Calculated properties

Formula	Space group	Case	Theory	Remark	Result
Ca2Pt2Sn	Immm	(100) surface, 4.4 Å film	HSE06	doubtful: it includes the strain energy of another functional's geometry	surface formation energy 0.94 J m-2
PbSnSSe	R-3m	(10-10) surface plane, d_slab = 6.0 Å	HISS	-	calculated lowest direct bandgap 1.317 eV